the gas-phase dissociative ionization e⁻ + La(OH)(OiPr)2 → La(OH)(OiPr) + OiPr⁺ (rearranged) + 2 e⁻ | r²SCAN-D4//ωB97X-D3(BJ) (remark: not checked against measurements) | thermochemical threshold energy at 0 K 10.16 eV
amorphous Ga-Zn oxide (Ga:Zn = 2:1), Ga atom (bonded to 4 O; 3.12 Å from the defect) at an O vacancy holding one H (charge +1; as H on metal; the missing O was bonded to 2 Ga and 1 Zn; nearest metals Ga at 1.6 Å, Zn at 2.4 Å, Ga at 2.4 Å, Ga at 3.1 Å and Ga at 3.1 Å) | HSE06 on r²SCAN geometries (remark: such values missed their lab check; a learned potential made the glass; the sign means little, as η is near 1) | quadrupole coupling C_Q of ⁷¹Ga -12.1 MHz
sinoite (disilicon dinitride oxide), interstitial nickel diffusion, path: the lowest for long-range travel along one line, charge +1 | hybrid DFT (HSE06) (remark: a rival form or path lies close; not checked against measurements) | migration volume (positive if pressure raises the barrier) 3.6 Å³
HfO2 [Pca21], C on O's site next to Ta on Hf's site, charge 0, spin 1/2, on the O site with 3 Hf at a mean 2.10 Å, about C1 symmetry, nucleus: Ta with 1 C at 1.96 Å and 6 O at 2.04 to 2.25 Å, part of the defect, 1.96 Å from the atom with the most spin | DD-PBE0 on HSE06 geometries (remark: transition-metal guests' couplings missed their lab check; this charge is never the stable one; the electron may be partly the host's own; the orbital term is left out, and may be large; the isotropic part lacks core polarization) | axial ¹⁸¹Ta hyperfine coupling b (A∥ = a + 2b) -12.5 MHz
zinc-blende GaP [F-43m], Cr on Ga's site, charge -2, spin 5/2, about Td symmetry, nucleus: P with 3 Ga at 2.31 Å and 1 Cr at 2.40 Å, 2.4 Å from the atom with the most spin, mean of 4 alike | r²SCAN on HSE06 geometries (remark: the isotropic part lacks core polarization) | isotropic ³¹P hyperfine coupling a -36.9 MHz | axial ³¹P hyperfine coupling b (A∥ = a + 2b) -0.72 MHz
Re adatom on single-layer 1T-HfS2 | r²SCAN+rVV10 (remark: this method missed its lab check on barriers; may depend on the cell and k-mesh) | hopping diffusion barrier in the easiest direction 0.733 eV
reaction Rh(EtCp)(cod)* → Rh(cyclo[CH2CH2CHCHCH2CHCHCH])(EtCp)* + H* on Rh(211) precovered with 11.2 H per nm², 1.78 nm² cell, cod: 1,5-cyclooctadiene | harmonic transition-state theory on optB88-vdW//rev-vdW-DF2 (remark: the same calculation in rev-vdW-DF2 missed its lab check on clean surfaces' barriers; the barrier may be too high, as the path starts above the reactants' lowest state; may be too fast, as any rise to the separated fragments isn't counted) | log10 of the reaction probability per collision from the gas (300 °C, if the layer doesn't block it) 0.0
α-Al2O3 [R-3c], interstitial Mo, charge +2, spin 1, about S6 symmetry, nucleus: O with 4 Al at 1.89 to 2.13 Å and 1 Mo at 2.07 Å, 2.07 Å from the atom with the most spin, mean of 6 alike | r²SCAN on HSE06 geometries | quadrupole coupling eQVzz/h of ¹⁷O 1.36 MHz | net spin on the atom (in its Voronoi cell) 0.069 electrons
AlN (aluminum nitride), substitutional carbon impurity at the nitrogen site adjacent to a substitutional gallium impurity at the aluminum site, charge -1, atom: C with 3 Al at 1.89 Å and 1 Ga at 1.92 Å, part of the defect | DFT (r2SCAN) | Bader charge of C (ground state) -2.62 e
reorganized form of the bare monoclinic ZrO2 (001) facet after removal of 8.4 O/nm² and addition of 2 F in place of each, surface unit cell of 1.07 nm² | r²SCAN+rVV10 (remark: a rebuilt layer, which a real surface needn't reach; from a provisional projection) | mean F-Zr ICOHP (added F bonded to 2 Zr) -3.92 eV | mean F-Zr bond order ICOBI (added F bonded to 2 Zr) 0.42
bare Ru(0001), gain peak (mostly the umbrella of CH3 bonded to N) in the infrared difference spectrum (after less before, reacting groups only, field normal to the surface, 20 cm-1 line width) of the step NMe2* → NMe* + CH3* (earlier: NMe2 is adsorbed alone), 1.0 nm² cell | r²SCAN+rVV10 (remark: not checked against measurements; the product may have lower forms) | infrared intensity gained (per cell, as that of one line of the same height) 3.1 km/mol
Ge(111), with one H on each top Ge atom, etch step (*Ge)GeHCl2 → *GeH + GeCl2(g) (GeCl2 leaving), 1.25 nm² cell | r²SCAN+rVV10 (remark: this method missed its lab check on desorption) | reaction energy (to the separated products) 1.15 eV
a shorted capacitor of polar (Pca21) Hf0.5Zr0.5O2 (111) between Ru(0001) electrodes, 6 cation planes thick, ordered alloy, hcp Ru strained to fit the film, abrupt single-domain model, polarization counted from cubic fluorite, with Ge in place of all the outermost cations at its top interface, at the bottom electrode | LDA on r²SCAN+rVV10 geometries (remark: the same calculation in r2SCAN+rVV10 missed its lab check; includes any change in the interface's bonding) | change in the electron barrier on polarization switching (pointing away from the electrode minus toward it) -0.19 eV
a bilayer of MoSiGeN4 (N-Ge-N-Mo-N-Si-N from the bottom) on MoSiGeN4 (N-Si-N-Mo-N-Ge-N from the bottom) in AbBcBbA BcCaCcB stacking, sites lettered from the bottom, anions in capitals | optB86b-vdW (remark: not checked against measurements) | interlayer spacing between the facing atomic planes 2.872 Å | electrostatic potential step (vacuum above minus below) 83.6 mV | interlayer shear mode of rigid layers 16.7 cm-1 | interlayer breathing mode of rigid layers 29.8 cm-1 | mean electrostatic potential at the upper layer's atoms minus the lower's 82.4 mV
rhenium cluster (n = 3) on a bare theta-phase TaN(0001) substrate with an tantalum-terminated surface, lowest-energy structure found, unreacted with the surface | RPBE (remark: the same calculation in r2SCAN+rVV10 missed its lab check) | binding energy per atom against isolated adatoms (positive if bound) -0.02 eV | energy to detach one atom as an isolated adatom 0.12 eV | energy per atom relative to the bulk metal 0.82 eV | binding energy per atom against free atoms (positive if bound) 6.23 eV
amorphous GaZnO_x (Ga/Zn = 1/1), O atom (bonded to 1 Ga and 3 Zn; 3.92 Å from the defect) at an O vacancy (charge 0; the missing O was bonded to 1 Ga and 2 Zn; nearest metals Ga at 1.5 Å, Zn at 1.6 Å, Zn at 1.7 Å, Zn at 3.5 Å and Zn at 3.6 Å) | DFT (r2SCAN) (remark: not checked against measurements; a learned potential made the glass; with the core hole its sign may differ) | initial-state O 1s binding-energy shift (relative to its element's mean in the defect-free film) -0.66 eV | initial-state O 1s binding-energy shift (relative to the same atom without the defect) -0.08 eV
Bi atom inserted into amorphous Zr41Si11N48, largest interstitial voids as initial sites, relaxed, arithmetic mean over sites | PBEsol on r²SCAN geometries (remark: the same calculation in r2SCAN missed its lab check; a learned potential made the glass; single hops understate the barrier to diffusion) | barrier of the easiest single hop 1.37 eV | solution energy at the easiest hop's saddle (against bulk Bi) 2.48 eV
gas-phase dissociation MgCp2(OH2) → MgCp2 + H2O | PBE0-D3(BJ)//ωB97X-D3(BJ) (remark: not checked against measurements) | bond dissociation energy at 0 K 0.22 eV
amorphous multicomponent oxide with In, Ga and Zn cations in a mole ratio of 5:1:6, Zn atom (bonded to 4 O; 3.17 Å from the defect) at an O vacancy (charge +2; the missing O was bonded to 2 In and 2 Zn; nearest metals In at 2.2 Å, Zn at 2.5 Å, Zn at 2.5 Å, Zn at 2.9 Å and Zn at 3.2 Å) | HSE06 on r²SCAN geometries (remark: such values missed their lab check; a learned potential made the glass; includes a lasting rearrangement of the glass) | quadrupole coupling C_Q of ⁶⁷Zn 23.1 MHz
MoSe2, 5 layers, stacked AbA BcB CaC BcB CaC, registry given bottom first, anions in caps | r²SCAN+rVV10 (remark: not checked against measurements) | mean electrostatic potential at layer 5's atoms minus layer 4's (from the bottom) -54.1 mV | electron transfer upward from layer 4 to layer 5 1.59 ×10¹² cm⁻²
α-cristobalite SiO2(101) with 4.9 × 10¹⁴ NH2 cm⁻², etch step (*O)SiF3 + Cl2(g) → *OCl + SiClF3(g) (Cl2 breaking the last Si-O back bond; once the site has reacted with 2 HF), 1.63 nm² supercell | HSE06-D3(BJ)//r²SCAN+rVV10 (remark: the surface is metastable, as it has a lower form) | lowest unoccupied level of the slab (after the step, with any gaseous product gone, relative to vacuum) -1.74 eV
MgO2Zn [Pmc2_1], substitutional potassium impurity at the magnesium site, alloy with an ordered atomic arrangement | hybrid DFT (HSE06) (remark: not checked against measurements) | emission width at 300 K (electron capture at charge 0) 0.60 eV
reaction AlI2* + NiCl2* → AlClI2* + NiCl* on the Al-terminated Ni2Al3(10-11) surface | optB88-vdW//rev-vdW-DF2 (remark: this method puts whole depositions too far uphill) | reaction energy (each species adsorbed separately) -0.34 eV
SiH2Cl on Si-terminated C54 TiSi2(111) with a preadsorbed iodine density of 5.9 × 10¹⁴ atoms/cm², 1.36 nm² surface supercell | rev-vdW-DF2 (remark: the layer has a lower arrangement that the search missed) | net Bader charge on the adsorbate 0.00 e | work function change on adsorption 0.09 eV | highest harmonic wavenumber of the adsorbate 2163 cm-1